{"formula": "interstitial Si near the interface of HfO2/SiO2 on Si(001)", "case": "2.6 Å into the amorphous SiO2 from interface 1, the upper (001) face of Si against SiO2, bonded to 2 O at charge +2, bonded to 1 O + 2 Si at charge -2", "xc": "r²SCAN", "remark": "one site in one model; includes a wider rearrangement of the stack; the defect moves or rebonds away from this site; not converged with the cell's size; the same calculation in HSE06 missed its lab check", "defect effective U parameter centered on charge state -1 [eV]": 0.04}
{"formula": "interstitial C near the interface of nitrided SiO2 on the polar faces of 4H-SiC", "case": "1.2 Å into the amorphous SiO2 from interface 1, the Si face, (0001), of 4H-SiC against nitrided SiO2, bonded to 1 C + 1 H at charge +2, bonded to 1 C + 1 H + 2 Si at charge -2", "xc": "HSE06", "remark": "one site in one model; the defect moves or rebonds away from this site; this method missed its lab check", "defect effective U parameter centered on charge state 0 [eV]": 2.28, "defect effective U parameter centered on charge state -1 [eV]": -0.07}
{"formula": "interstitial H near the amorphous SiO2/β-Ga2O3(-201) interface", "case": "1.6 Å into the amorphous SiO2 from interface 2, bonded to 1 O at charge +1, bonded to 1 Ga at charge -1", "xc": "TASK", "remark": "one site in one model; the H stays a proton, with its electrons on the stack's own atoms; not converged with the cell's size; its depth differs with its charge; the same calculation in HSE06 missed its lab check", "defect effective U parameter centered on charge state 0 [eV]": -4.85}
{"formula": "N_O defect in a-Ga-Zn-O (Ga/Zn = 5/1)", "case": "at an O site originally bonded to Ga at 1.84 Å, Ga at 1.86 Å, Ga at 2.01 Å", "xc": "HSE06 (relaxed in HSE06)", "remark": "a learned potential made the glass; not checked against measurements, and a related check on crystals missed; one site in one model; may include the glass's own relaxation; includes a lasting rearrangement of the glass", "effective U parameter (correlation energy) [eV]": 0.76}
{"formula": "substitutional Si on the C site near the Al2O3/4H-SiC(0001) interface", "case": "5.8 Å into the 4H-SiC from interface 2, the C face, (000-1), of 4H-SiC against Al2O3, at a site bonded to 4 Si", "xc": "HSE06", "remark": "one site in one model; this method missed its lab check", "defect effective U parameter centered on charge state +1 [eV]": 0.56}
{"formula": "Al vacancy in the near-interface region of SiO2 on polar-face Al0.25Ga0.75N", "case": "0.6 Å into the Al0.25Ga0.75N from interface 1, the metal face, (0001), of Al0.25Ga0.75N against SiO2, at a site bonded to 3 N + 1 O", "xc": "HSE06", "remark": "one site in one model; a broken-symmetry spin state; this method missed its lab check", "defect effective U parameter centered on charge state -1 [eV]": 0.75}
{"formula": "amorphous indium gallium zinc oxide (In:Ga:Zn = 1:3:2 in atomic ratio) with interstitial oxygen", "case": "at a site where it rests at charge 0 as a peroxide ion, with O bonded to Ga at 1.88 Å, Zn at 2.05 Å, and O bonded to Zn at 2.13 Å, In at 2.21 Å", "xc": "r²SCAN", "remark": "a learned potential made the glass; not checked against measurements, and a related check on crystals missed; a single hole may be bound too weakly; one site in one model; includes a lasting rearrangement of the glass", "effective U parameter (correlation energy) [eV]": -0.66}
{"formula": "an Al vacancy near the interface of pseudomorphic Al0.5Ga0.5N on GaN(0001)", "case": "3.5 Å into the Al0.5Ga0.5N from interface 2, the N face, (000-1), of GaN against Al0.5Ga0.5N, at a site bonded to 4 N", "xc": "r²SCAN", "remark": "one site in one model; a broken-symmetry spin state; the same calculation in HSE06 missed its lab check", "defect effective U parameter centered on charge state 0 [eV]": 0.91}
{"formula": "P-site vacancy close to the Al2O3/InP(001) interface (In-terminated substrate)", "case": "1.9 Å into the InP from interface 2, the lower cation-terminated (001) face of InP against Al2O3, at a site bonded to 4 In", "xc": "r²SCAN", "remark": "one site in one model; the defect moves or rebonds away from this site; includes a wider rearrangement of the stack; the same calculation in HSE06 missed its lab check", "defect effective U parameter centered on charge state +2 [eV]": -0.22, "defect effective U parameter centered on charge state +1 [eV]": 0.84, "defect effective U parameter centered on charge state 0 [eV]": 0.24}
{"formula": "V_Si defect in the near-interface region of SiO2-on-Si0.5Ge0.5(001) with Si0.5Ge0.5 pseudomorphically strained to Si", "case": "7.9 Å into the Si0.5Ge0.5 from interface 1, at a site bonded to 2 Ge + 2 Si", "xc": "TASK", "remark": "one site in one model; the same calculation in HSE06 missed its lab check", "defect effective U parameter centered on charge state -1 [eV]": 0.21}
{"formula": "In-vacancy defect near the interface of pseudomorphically strained In0.5Ga0.5As on InP(001)", "case": "0.8 Å into the InP from interface 1, at a site bonded to 2 As + 2 P", "xc": "TASK", "remark": "one site in one model; the defect moves or rebonds away from this site; not converged with the cell's size; a broken-symmetry spin state; the same calculation in HSE06 missed its lab check", "defect effective U parameter centered on charge state 0 [eV]": -0.38}
{"formula": "Ge vacancy near the interface of HfO2/SiO2 on Si0.75Ge0.25(001) pseudomorphically strained to Si", "case": "3.1 Å into the Si0.75Ge0.25 from interface 4, the lower (001) face of Si0.75Ge0.25 against SiO2, at a site bonded to 2 Ge + 2 Si", "xc": "HISS", "remark": "one site in one model; not converged with the cell's size; the same calculation in HSE06 missed its lab check", "defect effective U parameter centered on charge state +1 [eV]": 0.55, "defect effective U parameter centered on charge state 0 [eV]": 0.18, "defect effective U parameter centered on charge state -1 [eV]": 0.51}
{"formula": "Ga vacancy near the interface of SiO2 on the polar faces of GaN", "case": "0.6 Å into the GaN from interface 1, the Ga face, (0001), of GaN against SiO2, at a site bonded to 3 N + 1 O", "xc": "r²SCAN", "remark": "one site in one model; a nearby site is lower; a lower state of another sort isn't counted; includes a wider rearrangement of the stack; the same calculation in HSE06 missed its lab check", "defect effective U parameter centered on charge state -2 [eV]": 0.86}
{"formula": "Hf_Si near the HfO2/Si(001) interface", "case": "1.3 Å into the Si from interface 2, the lower (001) face of Si against HfO2, at a site bonded to 4 Si", "xc": "HSE06", "remark": "one site in one model; includes a wider rearrangement of the stack; its depth differs with its charge", "defect effective U parameter centered on charge state 0 [eV]": 1.12}
{"formula": "N replacing O near the interface of an amorphous HfO2 layer on amorphous InGa3Zn2O8", "case": "1.5 Å into the amorphous InGa3Zn2O8 from interface 1, at a site bonded to 2 Ga + 1 Hf", "xc": "HISS", "remark": "one site in one model; a nearby site is lower; a lower state of another sort isn't counted; includes a wider rearrangement of the stack; not converged with the cell's size; an unsure charge correction; its depth differs with its charge; the same calculation in HSE06 missed its lab check", "defect effective U parameter centered on charge state +4 [eV]": 0.06, "defect effective U parameter centered on charge state +3 [eV]": 0.14}
{"formula": "O interstitial in amorphous InGaZnO4", "case": "at a site where it rests at charge 0 as a peroxide ion, with O bonded to Ga at 1.86 Å, and O bonded to Zn at 2.01 Å, In at 2.15 Å", "xc": "HSE06", "remark": "a learned potential made the glass; not checked against measurements, and a related check on crystals missed; a single hole may be bound too weakly; one site in one model; includes a lasting rearrangement of the glass; a lower form of another sort isn't counted", "effective U parameter (correlation energy) [eV]": -1.24}
{"formula": "interstitial N near the interface of amorphous HfO2 on amorphous InGaZn4O7", "case": "0.6 Å into the amorphous HfO2 from interface 2, bonded to 3 O at charge +5, bonded to 1 Hf + 1 In + 1 O + 1 Zn at charge -1", "xc": "TASK", "remark": "one site in one model; includes a wider rearrangement of the stack; not converged with the cell's size; its depth differs with its charge; the same calculation in HSE06 missed its lab check", "defect effective U parameter centered on charge state +4 [eV]": -0.04, "defect effective U parameter centered on charge state +3 [eV]": 0.30, "defect effective U parameter centered on charge state +2 [eV]": 0.17}
{"formula": "near-interface V_O, amorphous SiO2 on 1L MoS2", "case": "5.1 Å into the amorphous SiO2 from interface 1, at a site bonded to 2 Si", "xc": "HSE06+D3(BJ)", "remark": "one site in one model; not converged with the cell's size; this method missed its lab check", "defect effective U parameter centered on charge state +1 [eV]": -1.40}
{"formula": "interstitially incorporated H close to where an amorphous Al2O3 film meets a single layer of MoS2", "case": "0.1 Å into the monolayer MoS2 from interface 2, bonded to 1 O at charge +1, bonded to 1 Al at charge -1", "xc": "TASK", "remark": "one site in one model; includes a wider rearrangement of the stack; not converged with the cell's size; its depth differs with its charge; the same calculation in HSE06 missed its lab check", "defect effective U parameter centered on charge state 0 [eV]": -1.18}
{"formula": "Sb on Si's site near the interface of Si4O5N2 on Si(001)", "case": "1.2 Å into the amorphous Si4O5N2 from interface 2, at a site bonded to 1 N + 3 O", "xc": "HISS", "remark": "one site in one model; not converged with the cell's size; the same calculation in HSE06 missed its lab check", "defect effective U parameter centered on charge state 0 [eV]": 0.39}
{"formula": "Si replacing Hf near the interface of an amorphous HfO2 layer on amorphous SiO2", "case": "0.3 Å into the amorphous HfO2 from interface 2, at a site bonded to 7 O", "xc": "r²SCAN", "remark": "one site in one model; not converged with the cell's size; the same calculation in HSE06 missed its lab check", "defect effective U parameter centered on charge state 0 [eV]": 4.54, "defect effective U parameter centered on charge state -1 [eV]": -0.57}
{"formula": "germanium vacancy close to the Ge(001)/GeO2 interface", "case": "5.1 Å into the Ge from interface 1, at a site bonded to 4 Ge", "xc": "r²SCAN", "remark": "one site in one model; a nearby site is lower; a lower state of another sort isn't counted; not converged with the cell's size; the same calculation in HSE06 missed its lab check", "defect effective U parameter centered on charge state -3 [eV]": 0.17}
{"formula": "Zn on Si's site near the interface of pseudomorphic Si0.75Ge0.25 on Si(001)", "case": "2.0 Å into the Si0.75Ge0.25 from interface 1, at a site bonded to 4 Si", "xc": "HISS", "remark": "one site in one model; the same calculation in HSE06 missed its lab check", "defect effective U parameter centered on charge state -1 [eV]": 0.46}
{"formula": "oxygen vacancy near the interface of (110)-oriented GaAs with HfO2", "case": "2.0 Å into the amorphous HfO2 from interface 1, the upper (110) face of GaAs against HfO2, at a site bonded to 3 Hf", "xc": "HISS", "remark": "one site in one model; the same calculation in HSE06 missed its lab check", "defect effective U parameter centered on charge state 0 [eV]": 1.05, "defect effective U parameter centered on charge state -1 [eV]": -0.64}
{"formula": "In on Al's site near the interface of Al2O3 on As-terminated In0.5Ga0.5As(001)", "case": "5.1 Å into the amorphous Al2O3 from interface 1, the upper As-terminated (001) face of In0.5Ga0.5As against Al2O3, at a site bonded to 5 O", "xc": "r²SCAN", "remark": "one site in one model; includes a wider rearrangement of the stack; not converged with the cell's size; the same calculation in HSE06 missed its lab check", "defect effective U parameter centered on charge state -1 [eV]": -0.72}
{"formula": "a W vacancy near the interface of amorphous HfO2 on monolayer WSe2", "case": "3.2 Å into the monolayer WSe2 from interface 1, at a site bonded to 6 Se", "xc": "r2SCAN+rVV10", "remark": "one site in one model; the carrier is trapped on other atoms nearby; not converged with the cell's size; a broken-symmetry spin state; the same calculation in HSE06 missed its lab check", "defect effective U parameter centered on charge state -3 [eV]": -0.28}
{"formula": "interstitial O near the HfO2/Ge(001) interface", "case": "1.1 Å into the Ge from interface 1, the upper (001) face of Ge against HfO2, bonded to 2 Ge at charge +2, bonded to 1 Ge + 1 Hf at charge -2", "xc": "TASK", "remark": "one site in one model; includes a wider rearrangement of the stack; its rebonding leaves an atom further out short of a bond; not converged with the cell's size; its depth differs with its charge; the same calculation in HSE06 missed its lab check", "defect effective U parameter centered on charge state 0 [eV]": 2.28, "defect effective U parameter centered on charge state -1 [eV]": -1.43}
{"formula": "interstitial H near the SiO2/Si(001) interface", "case": "2.7 Å into the amorphous SiO2 from interface 1, bonded to 1 O at charge +1, bonded to 1 Si at charge -1", "xc": "HSE06", "remark": "one site in one model; its depth differs with its charge; this method missed its lab check", "defect effective U parameter centered on charge state 0 [eV]": -0.96}
{"formula": "interstitial O near the interface of amorphous Hf0.5Zr0.5O2 on amorphous SiO2", "case": "4.0 Å into the amorphous Hf0.5Zr0.5O2 from interface 1, bonded to 3 Hf + 1 O at charge +2, bonded to 1 Hf + 1 Si at charge -2", "xc": "HISS", "remark": "one site in one model; includes a wider rearrangement of the stack; the defect moves or rebonds away from this site; not converged with the cell's size; its depth differs with its charge; the same calculation in HSE06 missed its lab check", "defect effective U parameter centered on charge state 0 [eV]": 2.23, "defect effective U parameter centered on charge state -1 [eV]": -1.38}
{"formula": "S on O's site near the interface of amorphous HfO2 on monolayer MoS2", "case": "0.9 Å into the amorphous HfO2 from interface 2, at a site bonded to 3 Hf", "xc": "r2SCAN+rVV10", "remark": "one site in one model; a nearby site is lower; a lower state of another sort isn't counted; includes a wider rearrangement of the stack; not converged with the cell's size; the same calculation in HSE06 missed its lab check", "defect effective U parameter centered on charge state +3 [eV]": -1.40, "defect effective U parameter centered on charge state +2 [eV]": 1.81}
{"formula": "Ga_As point defect close to the Al2O3/GaAs(001) interface, As-terminated on the GaAs side", "case": "1.5 Å into the GaAs from interface 2, the lower As-terminated (001) face of GaAs against Al2O3, at a site bonded to 1 Al + 1 As + 2 Ga", "xc": "HSE06", "remark": "one site in one model; includes a wider rearrangement of the stack; not converged with the cell's size; this method missed its lab check", "defect effective U parameter centered on charge state +1 [eV]": -0.01, "defect effective U parameter centered on charge state 0 [eV]": 0.34}
{"formula": "an N vacancy near the interface of Si3N4 on GaN(1-100)", "case": "5.2 Å into the amorphous Si3N4 from interface 2, at a site bonded to 3 Si", "xc": "r²SCAN", "remark": "one site in one model; its rebonding leaves an atom further out short of a bond; the same calculation in HSE06 missed its lab check", "defect effective U parameter centered on charge state +2 [eV]": -0.52, "defect effective U parameter centered on charge state +1 [eV]": 1.77}